Computed values

crystal & symmetry & functional & remark & result \\
\hline
Zn$_{6}$S$_{2}$Se$_{3}$Te & #156 & PBE & doubtful: it includes the strain energy of another functional's geometry & E$_{f}$ -0.63 eV/atom \\
PdNi & #12 & PBE & - & minimum nearest-neighbour distance for Pd 2.595 Å \\